GdRbS2 [P63/mmc] by HLE17 => magnetic moment per atom 1.75 μ_B/atom
Ni4PdCo2Mn [P-4m2] by DFT (r2SCAN) (remark: doubtful: the cell isn't fully relaxed) => magnetic moment per atom 1.32 μ_B/atom
SnNi6Cr [P4/mmm], uniaxial strain ε = +2% along [001] by DFT (r2SCAN) => magnetic moment per atom 0.26 μ_B/atom
RhBaAsO6 [P-31c] by MS0 => magnetic moment per atom 0.22 μ_B/atom
PbFeBa2F6 [P4/mmm], constrained to the Ba2FePbO6 lattice by DFT-PBEsol => magnetic moment per atom 0.26 μ_B/atom
AuNi4Mn [P-1] by DFT-PBEsol (remark: not the ground state) => magnetic moment per atom 0.00 μ_B/atom
Ti2Si2O7 [C2/m], constrained to the Sc2Si2O7 lattice by hybrid DFT (HSE06) => magnetic moment per atom 0.18 μ_B/atom
Ti4CaBa3O10 [I4/mmm] by DFT (r2SCAN) => magnetic moment per atom 0.05 μ_B/atom
NiAl3S6 [R-3] by DFT (r2SCAN) => magnetic moment per atom 0.10 μ_B/atom
Co3FeSc2 [R-3m] by TASK => magnetic moment per atom 0.82 μ_B/atom
NiPd2Pt2Co3 [P-4m2] by DFT-PBEsol => magnetic moment per atom 0.97 μ_B/atom
Co2Mg2Ge [P4/mbm] by DFT-PBEsol (remark: doubtful) => magnetic moment per atom 0.05 μ_B/atom
PbNiK2O4 [P2/m], spin-polarized, FM by GAM => magnetic moment per atom 0.25 μ_B/atom
Fe2CdO4 [Imma] by DFT-PBEsol => magnetic moment per atom 0.00 μ_B/atom
InFe6Sb [P4/mmm], +3.6% (001) biaxial strain by HSE12 => magnetic moment per atom 2.27 μ_B/atom
Ni3Co2Rh2Ir [Fmmm] by DFT-PBEsol => magnetic moment per atom 0.78 μ_B/atom
V2Er [P6/mmm] by HISS => magnetic moment per atom 1.00 μ_B/atom
NiVSrAs2 [I-4m2] by DFT-PBEsol => magnetic moment per atom 0.20 μ_B/atom
BiMn2Na3O6 [C2/m], at 5 GPa by hybrid DFT (HSE06) => magnetic moment per atom 0.00 μ_B/atom
Ag2Mn3Rh [Pm] by DFT-PBEsol => magnetic moment per atom 0.57 μ_B/atom
Nb2WCo5Ni4 [Pmm2] by DFT (r2SCAN) => magnetic moment per atom 0.07 μ_B/atom
Ni3Pt4Co [I4/mmm] by DFT (r2SCAN) => magnetic moment per atom 0.79 μ_B/atom
NiFe2Mn [P4/mmm], -0.8% (001) biaxial strain by OFR2 (remark: doubtful) => magnetic moment per atom 0.72 μ_B/atom
Fe2RuSr3O9 [P-3m1], +1% equibiaxial strain in (11-20), other strain components zero by DFT (r2SCAN) => magnetic moment per atom 0.77 μ_B/atom
AlNiLa2O6 [R-3] by PBEsol+U => magnetic moment per atom 0.10 μ_B/atom
OsCoBa2O6 [I4/mmm] by DFT (LDA) (remark: not the ground state) => magnetic moment per atom 0.39 μ_B/atom
CaMn2P2 [I4/mmm], spins ferromagnetic by DFT (LDA) => magnetic moment per atom 0.35 μ_B/atom
GdCoPbSi2 [Aem2] by DFT (r2SCAN) => magnetic moment per atom 1.40 μ_B/atom
NiAu2Cr [I-4m2] by DFT-PBEsol => magnetic moment per atom 0.00 μ_B/atom
InPu2Ge [P4/mmm] by DFT (LDA) (remark: not the ground state) => magnetic moment per atom 0.00 μ_B/atom
NiYO2 [P4/mmm], constrained to the LaNiO2 lattice by DFT (LDA) (remark: doubtful) => magnetic moment per atom 0.00 μ_B/atom
Ni3CoFe4 [P4/mmm] by hybrid DFT (HSE06) => magnetic moment per atom 2.04 μ_B/atom